First-principles data

DFT-PBEsol gives the Σ3 (110) twist grain boundary in fcc Au (remark: the same calculation in r2SCAN missed its lab check) a grain boundary energy per unit area of 0.416 J m⁻².